First-principles data

r2SCAN run on A15 iron, (001) slab, 11.6 Å thick layer finished: average nearest-neighbour interatomic distance = 2.333 Å, vertical distance between the film's topmost and bottommost nuclei = 11.46 Å, min. internuclear distance = 2.254 Å